chlorine-terminated Si(111) surface, reaction SiH3(g) + Cl* → SiH3Cl(g) (abstraction by a radical) at a surface Si atom, lateral cell size 1.15 nm² by transition-state theory on r2SCAN+rVV10 (remark: this method missed its lab check on barriers; a barrierless path may exist) => log10 of the rate of crossing the barrier in s⁻¹ (from the gas at 1 Torr, per free site, 400 °C) 3.6, log10 of the rate of crossing the barrier in s⁻¹ (from the gas at 1 Torr, per free site, 600 °C) 3.8, log10 of the rate of crossing the barrier in s⁻¹ (from the gas at 1 Torr, per free site, 800 °C) 4.0, log10 of the rate of crossing the barrier in s⁻¹ (from the gas at 1 Torr, per free site, 1000 °C) 4.1
α-cristobalite SiO2(101) with 4.9 single silanols per nm², etch step (*O)3SiF + HF(g) → (*O)2SiF2 + *OH (HF breaking the Si-O back bond), 1.63 nm² cell by transition-state theory on ωB97M-V//r2SCAN+rVV10 with a CCSD(T) cluster correction (remark: r2SCAN+rVV10 missed its lab check on barriers) => log10 of the rate of crossing the barrier in s⁻¹ (from the gas at 1 Torr, per free site, 25 °C) -15.9, log10 of the rate of crossing the barrier in s⁻¹ (from the gas at 1 Torr, per free site, 250 °C) -8.0, log10 of the rate of crossing the barrier in s⁻¹ (from the gas at 1 Torr, per free site, 600 °C) -3.8, log10 of the rate constant of crossing the barrier in s⁻¹ (from the adsorbed state, 25 °C) -15.4, log10 of the rate constant of crossing the barrier in s⁻¹ (from the adsorbed state, 250 °C) -3.5, log10 of the rate constant of crossing the barrier in s⁻¹ (from the adsorbed state, 600 °C) 2.7
H/Si(110) surface, H-covered everywhere but the reaction site, reaction SiH4(g) → SiH3* + H* (dissociative adsorption; SiH3 goes to the Ge atom and H to the Si atom) at two bonded surface atoms (bare Si and bare Ge), lateral cell area of 1.25 nm² by transition-state theory on r2SCAN+rVV10 (remark: this method missed its lab check on barriers) => log10 of the rate of crossing the barrier in s⁻¹ (from the gas at 1 Torr, per free site, 400 °C) 1.6, log10 of the rate of crossing the barrier in s⁻¹ (from the gas at 1 Torr, per free site, 600 °C) 1.9, log10 of the rate of crossing the barrier in s⁻¹ (from the gas at 1 Torr, per free site, 800 °C) 2.1, log10 of the rate of crossing the barrier in s⁻¹ (from the gas at 1 Torr, per free site, 1000 °C) 2.2, log10 of the rate constant of crossing the barrier in s⁻¹ (from the adsorbed state, 400 °C) 8.8, log10 of the rate constant of crossing the barrier in s⁻¹ (from the adsorbed state, 600 °C) 9.5